TlInS [P3m1] was studied in LDA (remark: doubtful: it includes the strain energy of another functional's geometry), where its energy of mixing from In2S and Tl2S in the P-3m1 structure equals -4.387 meV/atom. Zr2GeSnO8 [I-4] was studied in r2SCAN+rVV10, where its energy of formation equals -2.84 eV per atom.